Computed values

Task: estimate the r2SCAN+U result for AgVF$_5$ (C2/c).
Answer: nearest-neighbour bond length d(V–F) 1.77 Å and nearest-neighbour bond length d(Ag–F) 2.40 Å

Q: What does r2SCAN give for LuCuO$_2$ (P6$_3$/mmc)?
A: The nearest-neighbour bond length d(Cu–O) is 1.81 Å and the nearest-neighbour bond length d(Lu–O) is 2.23 Å.

Task: estimate the r2SCAN result for omeiite (OsAs$_2$) (Pnnm).
Answer: nearest-neighbour bond length d(Os–As) 2.46 Å

Task: estimate the r2SCAN result for alpha-calcium zinc phosphate.
Answer: nearest-neighbour bond length d(P–O) 1.51 Å, nearest-neighbour bond length d(Zn–O) 1.91 Å and nearest-neighbour bond length d(Ca–O) 2.33 Å

Q: What does r2SCAN+U give for Al$_4$VO$_7$ (Cmcm)?
A: The nearest-neighbour bond length d(Al–O) is 1.74 Å and the nearest-neighbour bond length d(V–O) is 2.09 Å.

Q: What does r2SCAN give for Cs$_2$Pb(NO$_3$)$_2$Cl$_2$ (I4$_1$/amd)?
A: The nearest-neighbour bond length d(N–O) is 1.24 Å, the nearest-neighbour bond length d(Pb–O) is 2.77 Å, the nearest-neighbour bond length d(Pb–Cl) is 2.87 Å and the nearest-neighbour bond length d(Cs–O) is 3.17 Å.

Task: estimate the r2SCAN+U result for guyanaite (chromium oxyhydroxide) (Pmn2$_1$).
Answer: nearest-neighbour bond length d(O–H) 1.03 Å and nearest-neighbour bond length d(Cr–O) 1.96 Å

Q: What does r2SCAN give for rock salt aluminum nitride?
A: The nearest-neighbour bond length d(Al–N) is 2.02 Å.

Q: What does r2SCAN give for Ni$_3$Ga$_4$ (Ia$\bar{3}$d)?
A: The nearest-neighbour bond length d(Ni–Ga) is 2.44 Å.

Q: What does r2SCAN+rVV10 give for Sr$_3$Se$_2$S (P$\bar{3}$m1)?
A: The nearest-neighbour bond length d(Sr–S) is 3.04 Å and the nearest-neighbour bond length d(Sr–Se) is 3.11 Å.

Q: What does r2SCAN give for Sm2Tc2O7 (Fd-3m)?
A: The nearest-neighbour bond length d(Tc–O) is 2.02 Å and the nearest-neighbour bond length d(Sm–O) is 2.24 Å.

Task: estimate the r2SCAN+U result for Ba2CrSbO6 (Fm-3m).
Answer: nearest-neighbour bond length d(Sb–O) 2.00 Å, nearest-neighbour bond length d(Cr–O) 2.04 Å and nearest-neighbour bond length d(Ba–O) 2.85 Å

Task: estimate the r2SCAN result for Y2Ag3ScS6 (C2/m).
Answer: nearest-neighbour bond length d(Ag–S) 2.41 Å, nearest-neighbour bond length d(Sc–S) 2.59 Å and nearest-neighbour bond length d(Y–S) 2.70 Å

Task: estimate the r2SCAN result for MgIn$_2$GeN$_4$ (I$\bar{4}$2m).
Answer: nearest-neighbour bond length d(Ge–N) 1.88 Å, nearest-neighbour bond length d(Mg–N) 2.12 Å and nearest-neighbour bond length d(In–N) 2.15 Å

Task: estimate the r2SCAN result for Sr$_3$Zr$_2$Nb$_2$O$_{12}$ (R$\bar{3}$m).
Answer: nearest-neighbour bond length d(Nb–O) 1.97 Å, nearest-neighbour bond length d(Zr–O) 2.07 Å and nearest-neighbour bond length d(Sr–O) 2.78 Å

Q: What does r2SCAN give for Ca$_2$Cu$_3$O$_5$ (Immm)?
A: The nearest-neighbour bond length d(Cu–O) is 1.91 Å and the nearest-neighbour bond length d(Ca–O) is 2.48 Å.

Q: What does r2SCAN give for yttrium scandate (YScO$_3$) (Imma)?
A: The nearest-neighbour bond length d(Sc–O) is 2.06 Å and the nearest-neighbour bond length d(Y–O) is 2.20 Å.

Task: estimate the r2SCAN result for dimolybdenum carbide (Mo$_2$C) (P$\bar{3}$1m).
Answer: nearest-neighbour bond length d(Mo–C) 2.10 Å

Task: estimate the r2SCAN+rVV10 result for ZrSn$_3$F$_{10}$ (Cmcm).
Answer: nearest-neighbour bond length d(Zr–F) 2.00 Å and nearest-neighbour bond length d(Sn–F) 2.28 Å

Q: What does r2SCAN give for ferruccite (sodium tetrafluoroborate)?
A: The nearest-neighbour bond length d(B–F) is 1.40 Å and the nearest-neighbour bond length d(Na–F) is 2.28 Å.

Q: What does r2SCAN give for CaReO$_4$Cl·2H$_2$O (Cmcm)?
A: The nearest-neighbour bond length d(O–H) is 0.98 Å, the nearest-neighbour bond length d(Re–O) is 1.72 Å, the nearest-neighbour bond length d(H–Cl) is 2.17 Å and the nearest-neighbour bond length d(Ca–O) is 2.36 Å.

Q: What does r2SCAN+U give for O3-sodium chromite?
A: The nearest-neighbour bond length d(Cr–O) is 2.02 Å and the nearest-neighbour bond length d(Na–O) is 2.34 Å.

Q: What does r2SCAN give for CASN (CaAlSiN$_3$) (P2$_1$)?
A: The nearest-neighbour bond length d(Si–N) is 1.73 Å, the nearest-neighbour bond length d(Al–N) is 1.86 Å and the nearest-neighbour bond length d(Ca–N) is 2.41 Å.

Task: estimate the r2SCAN result for Cs$_2$LiGaF$_6$ (P$\bar{3}$m1).
Answer: nearest-neighbour bond length d(Ga–F) 1.90 Å, nearest-neighbour bond length d(Li–F) 2.02 Å and nearest-neighbour bond length d(Cs–F) 3.14 Å